First-principles data

Task: estimate the HSE result for lutetium silver fluoride (Lu11Ag9F42) [P-6].
Answer: computed band gap E_g 4.60 eV